DFT results

With HISS, we obtain for ScMnBr5 in C2/c (remark: doubtful) an electron effective mass m* of 2.21 m_e.